Formula & System & Method & Remark & Transition level above valence band of orthorhombic Hf0.5Zr0.5O2 (+2/+1) [eV] & Transition level above valence band of orthorhombic Hf0.5Zr0.5O2 (+1/0) [eV] \\
\hline
missing oxygen atom near the interface of o-Hf0.5Zr0.5O2(100) on a-Al2O3 & 5.8 Å into the orthorhombic Hf0.5Zr0.5O2 from interface 2, at a site bonded to 2 Hf + 1 Zr & TASK & one site in one model; the same calculation in HSE06 missed its lab check & 3.31 & 3.76 \\
an O vacancy with added 2 H near the interface of orthorhombic Hf0.5Zr0.5O2(100) on amorphous SiO2 & 5.9 Å into the orthorhombic Hf0.5Zr0.5O2 from interface 1 & HISS & one site in one model; a metastable level in HSE06; the same calculation in HSE06 missed its lab check & 5.44 & 2.64 \\